Computed values

Within PBEsol, the Si supercell with 1 additional C, 1 additional Si and a net charge of +2 (structure no. 393008) is found to have a total energy change from the initial state of 0.11 eV.